{"formula": "reaction Ru(acac)2(CO)2* → Ru(acac)2(CO)* + CO* on Ru(10-15) precovered with 5.9 CO per nm²", "case": "1.69 nm² cell, acac: acetylacetonate", "xc": "harmonic transition-state theory on rev-vdW-DF2", "remark": "this method missed its lab check on clean surfaces' barriers; any barrier to entering the layer is left out; may be too fast, as any rise to the separated fragments isn't counted", "log10 of the reactive sticking coefficient at 300 °C, neglecting site blocking by the layer": 0.0}
{"formula": "the reaction SiH4* → SiH3* + H* on Mo(110) precovered with 1.7 acac per nm²", "case": "1.75 nm² cell, acac: acetylacetonate", "xc": "harmonic transition-state theory on rev-vdW-DF2", "remark": "this method missed its lab check on clean surfaces' barriers; the search may have missed a lower arrangement of the layer; no saddle, as the path falls straight to the products", "log10 of the reactive sticking coefficient at 300 °C, neglecting site blocking by the layer": 0.0}
{"formula": "reaction Ni(iPr-dad)2* → Ni(iPr-dad)* + iPr-dad* on Ni/Si-terminated NiSi(111) precovered with 1.3 N(CH3)2 per nm²", "case": "1.54 nm² cell, iPr-dad: 1,4-diisopropyl-1,4-diazabutadiene", "xc": "harmonic transition-state theory on optB88-vdW//rev-vdW-DF2", "remark": "the same calculation in rev-vdW-DF2 missed its lab check on clean surfaces' barriers; the barrier may be too high, as the path starts above the reactants' lowest state; any barrier to entering the layer is left out; DFT didn't follow the whole path; may be too fast, as any rise to the separated fragments isn't counted", "log10 of the reactive sticking coefficient at 300 °C, neglecting site blocking by the layer": 0.0}
{"formula": "scission of SiH3CH3* into CH3* and SiH3* on Si-terminated TiSi2 (111) in the C54 structure, precovered with 8.8 Br atoms per nm²", "case": "slab cell with a surface area of 1.36 nm²", "xc": "harmonic transition-state theory on r2SCAN+rVV10//rev-vdW-DF2", "remark": "the same calculation in rev-vdW-DF2 missed its lab check on clean surfaces' barriers; the layer has a lower arrangement that the search missed; the surface itself rearranges; the search may have missed a lower arrangement of the layer; may include a further rebuilding of the surface; the layer is metastable; only an estimate, as no saddle converged", "log10 of the reactive sticking coefficient at 300 °C, neglecting site blocking by the layer": -23.9}
{"formula": "the reaction Rh(acac)3* → Rh(acac)2* + acac* on Rh(211) precovered with 0.6 CH3 per nm²", "case": "1.78 nm² cell, acac: acetylacetonate", "xc": "harmonic transition-state theory on RPBE//rev-vdW-DF2", "remark": "any barrier to entering the layer is left out; DFT didn't follow the whole path; may be too fast, as any rise to the separated fragments isn't counted", "log10 of the reactive sticking coefficient at 300 °C, neglecting site blocking by the layer": -21.5}
{"formula": "SiH3N(CH3)2* → N(CH3)2* + SiH3* step on Si-terminated tetragonal-phase MoSi2(112) at an F pre-coverage of 14.5 nm⁻²", "case": "slab cell with a surface area of 1.24 nm²", "xc": "harmonic transition-state theory on RPBE//rev-vdW-DF2", "remark": "the layer has a lower arrangement that the search missed; the barrier may be too high, as the path starts above the reactants' lowest state; the surface itself rearranges; the layer rearranges into a higher form than its reference, and a lower one may exist; may include a further rebuilding of the surface; may be too fast, as any rise to the separated fragments isn't counted", "log10 of the reactive sticking coefficient at 300 °C, neglecting site blocking by the layer": -43.3}
{"formula": "reaction Ru(tmm)(CO)3* → Ru(tmm)(CO)2* + CO* on Al-terminated RuAl(100) precovered with 3.1 CH3CH(CH2)CH3 per nm²", "case": "1.61 nm² cell, tmm: trimethylenemethane", "xc": "harmonic transition-state theory on RPBE//rev-vdW-DF2", "remark": "any barrier to entering the layer is left out; may be too fast, as any rise to the separated fragments isn't counted", "log10 of the reactive sticking coefficient at 300 °C, neglecting site blocking by the layer": -28.0}
{"formula": "surface Ni(CO)4 splitting into Ni(CO)3 and CO, all adsorbed, on Al/Ni-terminated NiAl(110) precovered with 10.7 H per nm²", "case": "slab cell with a surface area of 0.94 nm²", "xc": "harmonic transition-state theory on r2SCAN+rVV10//rev-vdW-DF2", "remark": "the same calculation in rev-vdW-DF2 missed its lab check on clean surfaces' barriers; the saddle has no imaginary mode on a rigid slab; the layer rearranges into a higher form than its reference, and a lower one may exist; any barrier to entering the layer is left out; may be too fast, as any rise to the separated fragments isn't counted", "log10 of the reactive sticking coefficient at 300 °C, neglecting site blocking by the layer": -0.9}
{"formula": "surface reaction Ir(CH2CHCH2)(CO)3_ads → Ir(CH2CHCH)(CO)3_ads + H_ads on Ir(211) with 2.2 × 10¹⁴ cm⁻² of preadsorbed CH2CHCH2", "case": "slab cell with a surface area of 1.82 nm²", "xc": "harmonic transition-state theory on optB88-vdW//rev-vdW-DF2", "remark": "the same calculation in rev-vdW-DF2 missed its lab check on clean surfaces' barriers; may be too fast, as any rise to the separated fragments isn't counted", "log10 of the reactive sticking coefficient at 300 °C, neglecting site blocking by the layer": 0.0}
{"formula": "reaction Co(acac)2* → Co(acac)* + acac* on Si-terminated CoSi2(111) precovered with 8.1 H per nm²", "case": "1.49 nm² cell, acac: acetylacetonate", "xc": "harmonic transition-state theory on RPBE//rev-vdW-DF2", "remark": "the layer has a lower arrangement that the search missed; DFT didn't follow the whole path; may be too fast, as any rise to the separated fragments isn't counted", "log10 of the reactive sticking coefficient at 300 °C, neglecting site blocking by the layer": -17.2}